At the r2SCAN+rVV10 level, Mg3TeSeS (P21, monoclinic) shows a formation energy of -1.36 eV/atom.

At the r2SCAN+rVV10 level, Tl5O2I (P21/m, monoclinic) shows a formation energy of -0.66 eV/atom.

According to r2SCAN meta-GGA, Be9Ni (R3m, rhombohedral) has a formation energy of 0.00 eV/atom.

According to r2SCAN meta-GGA, TiCr2 (R-3m) has a formation energy of 0.10 eV/atom.

According to r2SCAN meta-GGA, Ni2La2LiN3 (Immm, orthorhombic) has a formation energy of -0.82 eV/atom.

At the r2SCAN meta-GGA level, Zr6RhSn2 (P-62m) shows a formation energy of -0.58 eV/atom.

At the r2SCAN+rVV10 level, Al2Mg2Se5 (Cc, monoclinic) shows a formation energy of -1.19 eV/atom.

At the r2SCAN meta-GGA level, BiReO7Te (P21, monoclinic) shows a formation energy of -1.46 eV/atom.

According to DFT (PBE), K2FeCl6 (Fm-3m) has a formation energy of -1.26 eV/atom.

According to r2SCAN meta-GGA, KC2N3 (P-62m) has a formation energy of -0.24 eV/atom.

At the r2SCAN meta-GGA level, Re3WN (P63mc, hexagonal) shows a formation energy of -0.12 eV/atom.

At the r2SCAN meta-GGA level, SrNa2P4O12 (I-4, tetragonal) shows a formation energy of -2.53 eV/atom.